Simulation summary

Compound & Space group & Case & Method & Strain-induced change in total energy [meV atom⁻¹] & σ$_{uniaxial}$ (tensile > 0) [GPa] \\
\hline
MoSTe & No. 8 & -3% uniaxial strain along [010] & rVV10 & 9.556 & -4.625 \\